DFT results

Compound	Space group	System	experimental value	Method	Remark	Result
a-GaZnO (Ga:Zn = 1:1)	-	H atom (neighbours Zn at 1.73 Å (which has 3 O), Zn at 1.78 Å (4 O), Ga at 2.09 Å (4 O); nearest O at 2.53 and 2.53 Å) at an O vacancy holding one H (charge +1; as H on metal; the missing O was bonded to 1 Ga and 3 Zn; nearest metals Zn at 1.7 Å, Zn at 2.0 Å, Ga at 2.1 Å, Zn at 2.9 Å and Ga at 3.4 Å)	-	HSE06 on r²SCAN geometries	such values missed their lab check, which had only other elements; a learned potential made the glass	quadrupole coupling C_Q of ²H 0.049 MHz; field-gradient asymmetry η 0.79
hexafluorobutadiene adsorbed on Si(111), with one Cl on each top Si atom	-	not dissociated, surface concentration 0.87E14 cm-2	-	r²SCAN+rVV10	-	shortest nonbonded distance from adsorbate C to surface Cl 3.34 Å
4H-SiC	P63mc	Ga on Si's site next to interstitial H, on the quasi-cubic site of Si, net spin 1 μB at charge -1 and 0 μB at charge -2	-	DD-r²SCAN	one charge is never the lowest (negative U); the pair isn't bound at some charges; such barriers missed their lab check, and real ones can be far lower	classical capture barrier from the configuration-coordinate curves (electron capture at charge -1) 0.29 eV; Marcus capture barrier (electron capture at charge -1) 0.34 eV; Marcus capture barrier (hole capture at charge -2) 0.34 eV
amorphous In-Ga-Zn oxide (In:Ga:Zn = 1:4:1)	-	O atom (bonded to 1 In, 1 Ga and 1 Zn; 3.39 Å from the defect) at an O vacancy holding one H (charge +1; as H on metal; the missing O was bonded to 3 Ga; nearest metals Ga at 1.8 Å, Ga at 2.0 Å, Ga at 2.5 Å, Ga at 3.4 Å and In at 3.6 Å)	-	DFT (r2SCAN)	such values missed their lab check; a learned potential made the glass	quadrupole coupling C_Q of ¹⁷O 5.34 MHz; field-gradient asymmetry η 0.43
amorphous-state ZrF4	-	reaction ZrH3* + F* → Zr vacancy + ZrH3F(g) at a top Zr atom (originally bonded to 6 F), A = 1.39 nm² per surface cell	-	ωB97M-V//r²SCAN+rVV10	not checked against measurements; one site of one small amorphous model	desorption energy of the etch product 3.73 eV
clean CoSi2(111) surface with Si–Co–Si trilayer termination	-	surface Co atom (bonded to 7 Si, and to Mo of the adsorbate; 0.8 Å below the adsorbate-free surface's top heavy atom) beside intact adsorbed MoOCl4, surface concentration Γ = 0.91 nm⁻²	-	r²SCAN+rVV10	partly dissociated, with a bond stretched by over 18%; at best metastable, as a reacted form is lower	shortest bond length Co-Si 2.20 Å; longest bond length Co-Si 2.32 Å; bond length Co-Mo (to the adsorbate) 2.82 Å
antiferrodistortive TiSrO3	-	defect pair of Mg on the Ti site and an O monovacancy, charge +1, spin 1/2, on the O site with 4 Sr and 2 Ti at a mean 2.49 Å, about C1 symmetry, nucleus: Sr with 12 O at 2.63 to 2.93 Å, 2.89 Å from the atom with the most spin	-	DD-PBE0 on HSE06 geometries	this charge is never the stable one; some of the distortion may be the host's own; the isotropic part lacks core polarization	isotropic ⁸⁷Sr hyperfine coupling a 2.83 MHz; axial ⁸⁷Sr hyperfine coupling b (A∥ = a + 2b) 0.18 MHz
bare wurtzite ZnO(10-10)	-	recoil ejection of Zn from the surface, kick along the outward normal to the Zn atom, which has 4 Zn-O bonds to the surface and lies 0.84 Å below the highest atom, 1.34 nm² cell at 0 K	-	RPBE on r²SCAN geometries	not checked against measurements	frozen-atom removal energy (to take neutral Zn far away with every atom frozen) 5.84 eV
the reaction CF3C(O)CHC(CF)O* → CF2C(O)CHC(CF)O* + F* on Al/Cu-terminated θ-CuAl2(101)	-	-	-	r²SCAN+rVV10//rev-vdW-DF2	not checked against measurements	reaction energy (each species adsorbed separately) -0.86 eV
bare InP(110)	-	As atom (bonded to 3 H, and to In of the surface) of intact adsorbed AsH3, coverage 0.68 per nm²	-	r²SCAN+rVV10	-	shortest bond length As-H 1.50 Å; longest bond length As-H 1.51 Å; bond length As-In (to the surface) 2.87 Å; height above the adsorbate-free surface's top heavy atom 1.8 Å
cubic BN (F-43m) containing 5.3×10²¹ cm⁻³ substitutional S on N sites (6.25% site fraction)	-	regularly spaced neutral dopants, constrained to the pristine r2SCAN cell, no SO coupling	-	HSE06 on r²SCAN geometries	this method missed its lab check	optical effective mass (undoped host with as many electrons in rigid bands) 0.468 m_e; unscreened plasma energy (undoped host with as many electrons in rigid bands) 3.96 eV
wurtzite GaN	P63mc	defect pair of Cd on the Ga site and O on the N site, lowest-energy structure taken separately for each charge	-	hybrid DFT (HSE06)	not checked against measurements	lowest principal value of the elastic dipole (positive if it expands the crystal) (charge 0) 9.6 eV; middle principal value of the elastic dipole (positive if it expands the crystal) (charge 0) 10.0 eV; highest principal value of the elastic dipole (positive if it expands the crystal) (charge 0) 10.3 eV
complex formation step Co(H2PO4)2(H2O)4 + H2PO4⁻ ⇄ Co(H2PO4)3(H2O)3⁻ + H2O in aqueous medium	-	ligand, in any protonation state: phosphate	-	ωB97M-V/SMD//B3LYP-D4 with 12 explicit outer waters	this method missed its lab check; the method's mean absolute error on like measurements is 2.5 log units	log10 of the binding constant at 25 °C -1.2; standard Gibbs energy of reaction at 25 °C 6.7 kJ/mol
AlN(10-10), with one F on each top Al and one H on each top N	-	etch step *Al + *NH2 + HBr(g) → *Al-Br + NH3(g) (HBr turning NH2 into NH3; once the site has reacted with 1 HBr), 0.93 nm² cell	-	rev-vdW-DF2//r²SCAN+rVV10	not checked against measurements; includes a rearrangement after desorption; includes the relief of any strain from the step before; the reference surface relaxed to a lower form	desorption energy of the gaseous product -1.93 eV
heavily Se-doped AlN (P6₃mc) at a doping level of 6.7×10²⁰ cm⁻³ (1.39% of N replaced)	-	neutral-dopant supercell, cell held at the pristine r2SCAN lattice, mirror-only site symmetry, spin-orbit coupling omitted	-	TASK on r²SCAN geometries	not checked against measurements	shift on doping of the lowest level into which the valence band edge splits (majority spin) -0.340 eV; spectral weight of the lowest level into which the valence band edge splits (majority spin) 9 %; shift on doping of the second-lowest level into which the valence band edge splits (majority spin) 0.026 eV; spectral weight of the second-lowest level into which the valence band edge splits (majority spin) 89 %
ordered Hf0.5Zr0.5O2	Pc	defect pair of N on the O site and Y on the Hf site, spin-1/2 center of approximate C1 symmetry in the +3 charge state, on the O site bonded to 2 Hf and 1 Zr (mean bond length 2.11 Å), polar o-phase, Hf and Zr ordered on alternate (001) planes	-	hybrid DFT (HSE06)	-	net spin on all the Hf atoms 0.01 electrons; net spin on all the N atoms 0.55 electrons; net spin on all the O atoms 0.41 electrons; net spin on all the Y atoms 0.02 electrons; net spin on all the Zr atoms 0.02 electrons
near-interface V_As in a pseudomorphic Al0.25Ga0.75As/GaAs(001) heterostructure	-	5.0 angstroms inside the Al0.25Ga0.75As from interface 1, at a site with 1 Al and 3 Ga bonds	-	hybrid DFT (HSE06)	one site in one model; a metastable level; this method missed its lab check	transition level above valence band of GaAs (+3/+2) 0.03 eV; transition level below conduction band of GaAs (+3/+2) 1.21 eV; transition level above valence band of Al0.25Ga0.75As (+3/+2) 0.17 eV; transition level below conduction band of Al0.25Ga0.75As (+3/+2) 1.40 eV
Si-rich a-SiN:H with 13 at.% H (Si52N56H16 model)	-	reaction Si-H + NH3 → Si-NH2 + H2 of one molecule with one Si-H bond, scissile bond 1.49 Å, one site picked for a low-lying TS, Si reaction center bound to 2 H and 2 N, departing H bound to 1 Si	-	r²SCAN+rVV10	this method missed its lab check on reaction energies; the glass is a bond-switching model	reaction energy (from the free gas and the empty glass, with the by-product removed to the gas, negative if favourable) -0.73 eV
beta-Ga2O3	-	Tc on the Ga site, charge +3, spin 1/2, on the Ga site with 4 O at a mean 1.84 Å, about Cs symmetry, nucleus: Ga with 4 O at 1.81 to 1.97 Å, 3.16 Å from the atom with the most spin, mean of 2 alike	-	hybrid DFT (HSE06)	the isotropic part lacks core polarization	isotropic ⁶⁹Ga hyperfine coupling a 29.9 MHz; axial ⁶⁹Ga hyperfine coupling b (A∥ = a + 2b) 4.20 MHz
diffusion of the Si vacancy along the coincidence interface of B20 CoSi(001) with bcc Ta(110)	-	6:15 lattice match, 1° rotation, strains of 2.7% and -3.2% in Ta	-	RPBE	the same calculation in r2SCAN missed its lab check; an idealized interface; not relaxed in its magnetic state; the interface was relaxed in a higher electronic state	migration barrier (along [100]) 1.76 eV; migration barrier (along [010]) 1.82 eV; migration barrier in the easiest direction minus the bulk's 0.85 eV; migration barrier in the easiest direction minus the bulk's, plus the segregation energy -0.39 eV
Ta(NtBu)(NEt2)3 adsorbed on hydroxylated rutile SnO2(110), with 4.7 terminal OH and 4.7 bridging OH per nm²	-	not dissociated, surface concentration 0.58E14 cm-2	-	r²SCAN+rVV10	the gap nearly closes, so it's sensitive to the cell and method; at best metastable, as a reacted form is lower in r2SCAN+rVV10	shortest hydrogen bond (O-H···N, from the surface's H to the acceptor) 1.83 Å; largest change in Ta-N bond length on adsorption 0.052 Å; largest change in C-N bond length on adsorption 0.014 Å
amorphous oxide with a metal composition of In:Ga:Zn = 3:1:2	-	hydroxyl's O at interstitial H (charge +1)	-	LAK on r²SCAN geometries	such values missed their lab check; a learned potential made the glass; some sites aren't minima in HSE06; some sites include a lasting rearrangement of the glass	size of the quadrupole coupling C_Q of ¹⁷O (mean over the 6 sites where it's bonded to 3 In) 5.69 MHz
AlRu	Pm-3m	Ti on the Al site, CsCl structure, 108-atom host supercell	-	DFT (r2SCAN)	-	Bader charge of Ti 1.47 e; shortest Ti-Ru distance 2.61 Å; displacement of Ti off the lattice site 0.00 Å; coordination number of Ti 8; relaxation volume 2.4 Å³; isotropic value of the elastic dipole tensor 3.4 eV
W_3/TiO2(110) (rutile, clean surface)	-	unreacted with the surface	-	r²SCAN+rVV10	this method missed its lab check; rests on an intact structure that is metastable against reacting with the surface; depends on the slab's thickness	energy of the heaped or upright form less the flat-lying form 0.10 eV
polar orthorhombic (Pca21) HfO2 with N on 1.56% of the anion sites and H on 1.56% of the anion sites	-	stress-free, Hf32O62NH cell	-	DFT-LDA	not checked against measurements	mean optical permittivity 5.23
surface-hydroxylated (0001) α-Al2O3 (areal density of bridging OH = 15.3 nm⁻²)	-	N atom (in a molecule with no bond to the surface; bonded to C and W; one of 2 alike) of intact adsorbed W(NtBu)2(NMe2)2, surface concentration Γ = 0.73 nm⁻²	-	PBEsol ΔSCF on r²SCAN+rVV10 geometries	not checked against measurements	core-level N 1s binding-energy shift (relative to N bonded to C and W in gaseous W(NtBu)2(NMe2)2) -0.66 eV
a-GaZnO (Ga:Zn = 1:2)	-	O atom (neighbours Ga at 1.89 Å (which has 4 O), Zn at 2.00 Å (4 O), Zn at 2.04 Å (3 O), Zn at 2.11 Å (5 O); 2.8 Å from the defect) at an O vacancy (charge +2; the missing O was bonded to 1 Ga and 3 Zn; nearest metals Zn at 2.1 Å, Zn at 2.3 Å, Zn at 2.5 Å, Ga at 3.1 Å and Zn at 3.3 Å)	-	r²SCAN with half a core hole	such values missed their lab check; a learned potential made the glass; includes a lasting rearrangement of the glass	shift of the onset of the O K-edge absorption (relative to the same atom without the defect) 0.03 eV; shift of the centroid of the O K-edge absorption (relative to the same atom without the defect) 0.32 eV
H2O* + O* → 2 OH* on the Al-terminated Ni2Al3(10-11) surface	-	-	-	r²SCAN+rVV10//rev-vdW-DF2	not checked against measurements	reaction energy (each species adsorbed separately) -0.78 eV
cleavage of the Sc–O bond by H2O2 (O–O bond retained) in water for the Sc(OH)F(H2O)-OSc(OH)2(H2O) cluster model of Sc2O3	-	3 additional explicit waters, etchant concentration 1 mol L⁻¹, via initial coordination of the entering ligand to the metal, not the lowest route located	-	r²SCAN-D4/SMD//B3LYP-D4	this method missed its lab check; a structure keeps a stray imaginary mode; the metal has fewer neighbors than in many solids, so may react far more easily than its film; the metal may hold too few waters; ωB97M-V's barriers on metals are below measured ones; forms with a further bridge, which can be much lower, were left out	Gibbs energy barrier at 25 °C (largest rise from the reactants or any minimum reached first) 40.5 kJ/mol
monoclinic HfO2	-	defect pair of Y on the Hf site and a Cu interstitial defect, charge +1, spin 1/2, about C1 symmetry, nucleus: Hf with 7 O at 2.05 to 2.23 Å and 1 Cu at 2.55 Å, 2.55 Å from the atom with the most spin	-	DD-PBE0 on HSE06 geometries	-	net spin on the atom (in its Voronoi cell) -0.006 electrons
perovskite CaTiO3 with 2 Gd for Ca and 1 Ca vacancy in 8 formula units	-	lowest arrangement found, stress-free, space group Pm, pseudocubic axes a ≤ b ≤ c	-	r²SCAN+rVV10	not checked against measurements; the perovskite cell's tilts and polarity may come from its cation order; the cell is polar, so this may be a frozen ferroelectric's response; includes local shifts around the defects	ionic polarization from formal charges 18.3 μC/cm²
ZrN	Fm-3m	under a constant hydrostatic tension of 2 GPa	ZrN (fcc, Fm-3m) at ambient pressure: a = 4.6 Å	DFT (PBEsol)	-	lattice constant a 4.565 Å